Formula, Space group, Functional, Remark, Highest zone-center phonon [cm⁻¹]
CoRhAs2, P-3m1, PET-OMat-S (machine-learned potential), without LO-TO splitting, 266
Y3RuSn3Ge2, P-62m, PET-MAD-S 1.6 (machine-learned potential), without LO-TO splitting, 206
Ti5MoCu2, I4/mmm, EAM (force field), without LO-TO splitting, 285
Na2HCl, P4/mmm, DFT-PBEsol, without LO-TO splitting, 518
BaCuPS4, I-4, SevenNet-l3i5 (machine-learned potential), without LO-TO splitting, 469
Ti3VN4, Cmmm, GFN1-xTB (tight binding), without LO-TO splitting, 486
NaMgSbCl6, P312, DFT-PBEsol, without LO-TO splitting, 288
IrPd3, Pm-3m, DFT (LDA), without LO-TO splitting, 239
Hf2AuNiCu2In2, P-4m2, DFT-PBEsol, without LO-TO splitting, 191
SrPd2SnP, I4mm, SevenNet-l3i5 (machine-learned potential), without LO-TO splitting, 251
BaAgGa6, P4/mmm, DFT-PBEsol, without LO-TO splitting, 212
Ti2TaW5, P4_2/mmc, PET-MAD-S 1.6 (machine-learned potential), without LO-TO splitting, 277
Mg3In2Si3, Immm, PET-OMAD-S (machine-learned potential), without LO-TO splitting, 298
SrRu2Ga5, Immm, DFT-r2SCAN, without LO-TO splitting, 307
ZrSiC2, Pmm2, MACE-MPA-0 (machine-learned potential), without LO-TO splitting, 819
Zr2MgN, Cmcm, DFT-PBEsol, without LO-TO splitting, 537